{"formula": "KRb2Cu3P2", "sg": "R-3m, rhombohedral", "xc": "HSE06", "volume [Å³/atom]": 25.9}
{"formula": "ZrNbSe2Te2", "sg": "P2/m, monoclinic", "xc": "rVV10", "bulk modulus [GPa]": 35}
{"formula": "Au3AgZn4", "sg": "R-3m, rhombohedral", "xc": "BLYP", "density of states within about 0.2 eV of the Fermi level [states/eV per atom]": 0.241}
{"formula": "TiCr5Ga2", "sg": "P-4m2, tetragonal", "xc": "LDA", "density of states within about 0.2 eV of the Fermi level [states/eV per atom]": 0.816}
{"formula": "ordered NiGa0.25Al0.75", "sg": "P4/mmm, tetragonal", "xc": "PBEsol+DMFT", "largest lasting moment of a d shell in the paramagnet [μB]": 0.044, "largest instantaneous moment of a d shell [μB]": 0.942, "mass enhancement of the quasiparticles": 1.165}
{"formula": "RbCdYBr5Cl", "sg": "P1, triclinic", "case": "uniaxial ε_[001] = +2%, ε⊥ = 0", "xc": "r2SCAN", "mean distance to the nearest neighbour [Å]": 2.799, "shortest distance from Y to its first shell of neighbours [Å]": 2.633, "longest distance from Y to its first shell of neighbours [Å]": 2.816}
{"formula": "CaRhNiGa2", "sg": "I-4m2", "xc": "r2SCAN", "remark": "doubtful", "Drude plasma energy (along c) [eV]": 5.334, "resistivity times mean free path, ρλ (along c) [10⁻¹⁶ Ω m²]": 11.69}
{"formula": "Ca4AuZn", "sg": "P4/mmm", "xc": "PET-OMat-S (machine-learned potential)", "bulk modulus [GPa]": 27}
{"formula": "BaSnTe2", "sg": "R-3m, rhombohedral", "xc": "LDA", "volume [Å³/atom]": 35.7}
{"formula": "Ag8Al", "sg": "I4/mmm, tetragonal", "case": "under biaxial strain of -3% in the (110) plane", "xc": "r2SCAN+SOC", "volume [Å³/atom]": 16.7}
{"formula": "Sc3BPb", "sg": "Pm-3m, cubic", "xc": "PBEsol", "remark": "without LO-TO splitting", "highest zone-center phonon [cm-1]": 485}
{"formula": "TiS2 (titanium disulfide)", "sg": "P63mc, hexagonal", "xc": "optB88-vdW", "lowest optical phonon at the zone centre (negative if imaginary) [cm⁻¹]": 19.02}
{"formula": "SrSiAs2", "sg": "I-42d, tetragonal", "xc": "TM", "remark": "doubtful", "electron effective mass [m_e]": 0.40}
{"formula": "CaLaIrGa", "sg": "Amm2", "xc": "MS1", "volume [Å³/atom]": 24.9}
{"formula": "NbVW", "sg": "I4mm, tetragonal", "case": "cell parameters taken from VCrW", "xc": "SevenNet-l3i5 (machine-learned potential)", "remark": "without LO-TO splitting", "highest zone-center phonon [cm-1]": 260}
{"formula": "ZrRuRhZn", "sg": "Pmmm, orthorhombic", "xc": "HISS", "calculated band gap [eV]": 0.00}
{"formula": "Ti3InB", "sg": "Pm-3m, cubic", "xc": "HSE06", "calculated band gap [eV]": 0.00}
{"formula": "NbZrAg", "sg": "I4mm, tetragonal", "xc": "PET-OMat-S (machine-learned potential)", "lowest optical phonon at the zone centre (negative if imaginary) [cm⁻¹]": 98.37}
{"formula": "AgZn2InSe4", "sg": "I-42m", "xc": "vdW-DF3-opt2", "hole mass (harmonic mean over directions) [m_e]": 0.109}
{"formula": "FrScO2", "sg": "I-42d, tetragonal", "xc": "PET-MAD-S 1.6+D3(BJ) (machine-learned potential)", "volume [Å³/atom]": 21.4}
{"formula": "CaLaTi4Ir6", "sg": "I4/mmm", "xc": "vdW-DF", "density of states within about 0.4 eV of the Fermi level [states/eV per atom]": 0.599}
{"formula": "Ti2PdPtZn2In2", "sg": "P-4m2, tetragonal", "xc": "LDA", "volume [Å³/atom]": 15.6}
{"formula": "Ta3Rh5", "sg": "Cmmm, orthorhombic", "xc": "BEEF-vdW", "density of states within about 0.2 eV of the Fermi level [states/eV per atom]": 0.862, "shear modulus (Hill average) [GPa]": 88.04, "Young's modulus (Hill average) [GPa]": 234.5, "Poisson's ratio (Hill average)": 0.332, "longitudinal speed of sound in a polycrystal [km/s]": 4.989, "transverse speed of sound in a polycrystal [km/s]": 2.504}
{"formula": "Rb2LiYI6", "sg": "Fm-3m", "xc": "PBEsol", "remark": "without LO-TO splitting", "highest zone-center phonon [cm-1]": 218}